orthorhombic Ge₂HfPd₄Si₂Zr₂ (Immm, no. 71) / HSE06 / cell volume per atom 16.4 Å³/atom